{"formula": "AlGeTe", "sg": "P-3m1", "xc": "r2SCAN+D4", "net magnetic moment [μB per atom]": 0.00}
{"formula": "trigonal aluminum zirconium tantalum oxide (AlZrTaO6)", "sg": "P321", "xc": "DFT-r2SCAN", "net magnetic moment [μB per atom]": 0.00}
{"formula": "monoclinic strontium thorium hafnium nitride (Sr3ThHf2N6)", "sg": "C2/m", "xc": "DFT-r2SCAN", "net magnetic moment [μB per atom]": 0.00}
{"formula": "orthorhombic yttrium germanide (Y3Ge4)", "sg": "Cmcm", "xc": "r2SCAN+rVV10", "net magnetic moment [μB per atom]": 0.00}